According to revPBE, LaYLu$_2$O$_6$ (Pm, no. 6) (ε_[100] = -2%, uniaxial) (remark: doubtful) has a hole mass (harmonic mean over directions) of 1.152 m_e.
At the r2SCAN level, Al$_3$AsSb$_2$ (I-4m2, no. 119) shows a hole mass (harmonic mean over directions) of 0.213 m_e.
According to r2SCAN, Sn$_2$WSiO$_8$ (R3m, no. 160) has a hole mass (harmonic mean over directions) of 3.275 m_e.
At the LDA level, Mg$_2$GeSiN$_4$ (P2$_1$, no. 4) shows a hole mass (harmonic mean over directions) of 1.570 m_e.
According to GLLB-SC, Cu$_2$InScO$_4$ (P-3m1, no. 164) (remark: doubtful) has a hole mass (harmonic mean over directions) of 2.688 m_e.
According to PBEsol, Li$_2$NbBiO$_6$ (R3, no. 146) (remark: doubtful) has a hole mass (harmonic mean over directions) of 2.054 m_e.
According to PBE, H$_2$SnMoO$_6$ (R-3, no. 148) has a hole mass (harmonic mean over directions) of 1.141 m_e.
At the r2SCAN level, LaBiAl$_2$O$_6$ (P4$_2$/mcm, no. 132) ((001) biaxial strain, ε = -2%) shows a hole mass (harmonic mean over directions) of 0.642 m_e, an energy relative to the unstrained cell of 10.39 meV/atom and a mean in-plane stress, positive in tension of -7.692 GPa.
According to LDA, Ca$_3$SnI$_8$ (P3m1, no. 156) (remark: doubtful) has a hole mass (harmonic mean over directions) of 1.973 m_e.
At the LDA level, AgTaO$_3$ (R-3c, no. 167) (ε_[1-100] = +1.5%, uniaxial) (remark: doubtful) shows a hole mass (harmonic mean over directions) of 1.770 m_e.
At the r2SCAN level, Cd$_3$In$_2$SiO$_8$ (Cm, no. 8) shows a hole mass (harmonic mean over directions) of 2.067 m_e.
According to r2SCAN, GePb$_2$O$_6$ (C222, no. 21) (remark: doubtful) has a hole mass (harmonic mean over directions) of 4.895 m_e.
According to LDA, WMoSe$_2$Te$_2$ (P-6m2, no. 187) has a hole mass (harmonic mean over directions) of 0.634 m_e.
At the LDA level, K$_2$SbNbO$_6$ (Pmm2, no. 25) (ε$_{biax}$ = -3% in the (100) plane, all other strains zero) (remark: doubtful) shows a hole mass (harmonic mean over directions) of 1.171 m_e.
According to PBEsol+D3, SnSiO4 (P21212) (remark: doubtful) has a hole mass (harmonic mean over directions) of 2.109 m_e.
At the PBEsol level, Sc$_3$BiO$_6$ (R-3, no. 148) (12% unlike-species pairs, R3 ordering) shows a hole mass (harmonic mean over directions) of 1.415 m_e and an energy relative to the R3 order with 50% unlike pairs of 17.83 meV/atom.